CsLiAgCl$_3$ [No. 63] by r²SCAN+rVV10 => E$_f$ -1.70 eV atom⁻¹
Li$_6$CuCl$_8$ [No. 139] by r²SCAN+U => E$_f$ -1.79 eV atom⁻¹
AuBiAs$_2$ [No. 12] by r²SCAN => E$_f$ -0.01 eV atom⁻¹
Zr8In [I4/mmm] by r²SCAN => E$_f$ -0.10 eV atom⁻¹
Zr$_4$CoRu$_3$ [No. 123] by r²SCAN => E$_f$ -0.61 eV atom⁻¹
FrTlTe2 [I4/mcm] by r²SCAN+rVV10 => E$_f$ -0.65 eV atom⁻¹
La3ZnAl2 [P-3m1] by r²SCAN => E$_f$ -0.36 eV atom⁻¹
Zr$_8$Rh [No. 139] by r²SCAN => E$_f$ -0.10 eV atom⁻¹
BaAgZn$_2$ [No. 166] by r²SCAN => E$_f$ -0.21 eV atom⁻¹
MnF$_5$ [No. 57] by r²SCAN+U+rVV10 => E$_f$ -1.97 eV atom⁻¹
Zr$_3$IrGa$_3$ [No. 63] by r²SCAN => E$_f$ -0.74 eV atom⁻¹
YBO$_3$ [No. 167] by r²SCAN => E$_f$ -3.35 eV atom⁻¹